DFT results

1. SrAg2Si2 (I4/mmm), -2% biaxial strain in the (001) plane: DFT (LDA) theoretical band-gap energy 0.00 eV
2. ZnRhSi2 (P4/nmm): hybrid DFT (HSE06) theoretical band-gap energy 0.00 eV
3. CoNi7 (Fm-3m), (001) plane strained biaxially by -1.5%, remaining dimensions unchanged: MVS theoretical band-gap energy 0.00 eV
4. LuScH2Br4 (P-6): DD-r2SCANH theoretical band-gap energy 4.68 eV
5. tetragonal SrZrO3 (I4/mcm): hybrid DFT (HSE06) theoretical band-gap energy 5.24 eV
6. AsK3P2 (C2/c), under uniaxial strain of +0.8% in the [100] direction: DFT (LDA) theoretical band-gap energy 0.59 eV
7. As2BaCdCs2 (I4mm): DFT (PBEsol) theoretical band-gap energy 0.49 eV
8. Si (Pm-3n): DFT (LDA) theoretical band-gap energy 0.00 eV [experimental value: Si (adamantine, Fd-3m): band gap 1.12 eV (300 K)]
9. AgCoTi6 (I4/mmm): HSE03 theoretical band-gap energy 0.00 eV
10. As2F8O2Pb (P-1): hybrid DFT (HSE06) theoretical band-gap energy 4.95 eV
11. Ti8FeCo3In4 (P1): hybrid DFT (HSE06) theoretical band-gap energy 0.00 eV
12. Sc2InGa2N5 (R3m), at 3 GPa: DFT (r2SCAN) theoretical band-gap energy 1.28 eV
13. Cl6GaY (R-3): DD-r2SCANH theoretical band-gap energy 5.53 eV
14. wadsleyite (Mg2SiO4) (Imma): GW (G₀W₀@PBEsol) theoretical band-gap energy 7.53 eV [experimental value: Mg2SiO4 (forsterite, Pnma): band gap 7.8 eV]
15. Hf2Al2C3 (C2/m), on the lattice of Hf2V2C3: AM05 theoretical band-gap energy 0.00 eV
16. C16H22N2O4S (P1): HSE06+D3(BJ) theoretical band-gap energy 2.63 eV
17. CoNi3Sn6Y (Cm), biaxial ε_∥ = -3%, (001) plane: hybrid DFT (HSE06) theoretical band-gap energy 0.00 eV
18. wolframite-type MnMoO4, biaxial ε_∥ = -2.25%, (001) plane: LC-ωPBE theoretical band-gap energy 6.12 eV
19. Ba2CoN2Ni (Pmmm): hybrid DFT (HSE06) theoretical band-gap energy 0.00 eV
20. As3GaIn2 (C2/m), (001) plane strained biaxially by +2%, remaining dimensions unchanged: hybrid DFT (HSE06) theoretical band-gap energy 0.00 eV
21. Ni2PdRhSn2 (P4mm): hybrid DFT (HSE06) theoretical band-gap energy 0.00 eV
22. Al2Se3S2 (Cm): hybrid DFT (HSE06) theoretical band-gap energy 2.70 eV
23. Ag4AuHf (F-43m): SG4 theoretical band-gap energy 0.00 eV
24. alpha-MnO4S, shear strain of +4.5% between the [010] and [100] directions: hybrid DFT (HSE06) theoretical band-gap energy 4.83 eV